First-principles data

According to r2SCAN+rVV10, the band of the Hf-O stretch of O bonded to Hf and In (mixed with the bend of OH bonded to Si; one mode per cell) at the reacting site after the step In-O-H* + HfCl4 → In-O-HfCl3* + HCl (earlier: InMe3 binds at O-H and loses Me as CH4, then H2O replaces the grafted group's Me with OH, releasing CH4 (twice)) on α-cristobalite SiO$_{2}$(101) slab bearing 4.9 single silanols (≡Si-OH) per square nanometer of surface (computational cell 1.6 nm² in area) (remark: not checked against measurements; the product may have lower forms) has an infrared intensity per cell for polarization perpendicular to the surface of 86 km/mol.